DFT results

Formula	Case	Theory	Remark	Result
methyl-functionalized amorphous SiO2 (model of SiOCH) with 2.8 Si-CH3/nm² and 1.4 OH/nm²	trihydrido(trimethylamine)aluminium adsorbed on a full inhibitor layer of (dimethylamino)trimethylsilane (bound by SiMe3(NMe2) + H* → SiC3H9* + C2H7N; 0.7 per nm²), in-plane cell area 1.45 nm²	HSE06-D3(BJ)//r2SCAN+rVV10	not checked against measurements; one patch of a glass that a learned potential made; the slab may have a lower form	E_ads of the molecule (negative = bound) -0.59 eV
amorphous HfO2 with 6.7 OH per 100 Å² of surface	(cyclopentadienyl)indium adsorbed on a full inhibitor layer of (dimethylamino)trimethylsilane (bound by SiMe3(NMe2) + H* → SiC3H9* + C2H7N; 2.5 per nm²), less one molecule per cell,, in-plane cell area 1.19 nm²	transition-state theory on ωB97M-V//r2SCAN+rVV10	not checked against measurements; one patch of a glass that a learned potential made; with estimated vibrations	Arrhenius activation energy Ea,des for desorption of the intact molecule, T = 250 °C 0.74 eV; lg(k_des/s⁻¹), molecular desorption, T = 150 °C 7.3; lg(k_des/s⁻¹), molecular desorption, T = 250 °C 9.0; lg(k_des/s⁻¹), molecular desorption, T = 350 °C 10.1
clean TiN (100) facet	reaction C5H9O2* → C4H9* + CO2 at a full inhibitor layer of pivalic acid (bound by tBuCOOH → C5H9O2* + ½ H2; 3.9 per nm²), in-plane cell area 1.78 nm²	rev-vdW-DF2//r2SCAN+rVV10	r2SCAN+rVV10 missed its lab check on layers' densities and losses; from a constrained structure, not a true saddle; its electronic state is in doubt; the path was followed in a higher electronic state; the saddle may be that of another motion	energy barrier 3.17 eV
bare ruthenium(0001)	reaction Ru(acac)3 → C15H20O6Ru* + H* (by C-H scission; Ru(acac)3 = tris(acetylacetonato)ruthenium) at a full inhibitor layer of bis(dimethylamino)dimethylsilane (bound by SiMe2(NMe2)2 → SiC6H17N2* + ½ H2; 1.9 per nm²), in-plane cell area 1.57 nm²	r2SCAN+rVV10	-	length of the reacting C–H bond in the transition-state structure 1.63 Å; length of the reacting H–Ru bond in the transition-state structure 2.32 Å; length of the reacting C–Ru bond in the transition-state structure 3.38 Å
bare tungsten(110)	reaction SiH(NMe2)3 → SiH(NMe2)2* + NMe2* (SiH(NMe2)3 = tris(dimethylamino)silane) at a full inhibitor layer of butanethiol (bound by BuSH → C4H9S* + ½ H2; 6.1 per nm²), in-plane cell area 1.48 nm²	r2SCAN+rVV10	not checked against measurements; from a constrained structure, not a true saddle	saddle-point energy relative to the isolated reactants 9.02 eV; reaction barrier from the adsorbed state 9.47 eV; increase in TS energy caused by the inhibitor, relative to the uninhibited surface, each at its best site 11.11 eV